Calculated properties

a mean-field microkinetic model on r²SCAN+rVV10//rev-vdW-DF2 (worse than guessing on published processes) run on thermal ALD of HfSi on Si-terminated HfSi(210) (axes b < c < a) from HfCp2Cl2, then SiH4, doses: 10 Pa for 2 s then 100 Pa for 10 s, with 5 s purges (remark: this model missed its lab check; the model has no sink for the precursor's carbon, so any that stays limits growth; no growth of HfSi, with solid SiC favoured; that may be false, as this functional puts deposition too far uphill) finished: net growth per cycle of hafnium at a deposition temperature of 400 °C = 0.00 atoms/nm², net growth per cycle of silicon at a deposition temperature of 400 °C = 0.00 atoms/nm²
a mean-field microkinetic model on r²SCAN+rVV10//rev-vdW-DF2 (worse than guessing on published processes) run on thermal ALD of HfN on Hf/N-terminated HfN(100) from HfCpCl3, then (CH3)3CNH2, doses: 10 Pa for 2 s then 100 Pa for 10 s, with 5 s purges (remark: this model missed its lab check; the model lacks some of a nitride's states, so a lack of growth may be false; growth from the precursor alone may be false; the model has no sink for the precursor's carbon, so any that stays limits growth; no growth of HfN, with solid HfC favoured; that may be false, as this functional puts deposition too far uphill) finished: net growth per cycle of hafnium at a deposition temperature of 200 °C = 0.00 atoms/nm², net growth per cycle of nitrogen at a deposition temperature of 200 °C = 0.00 atoms/nm²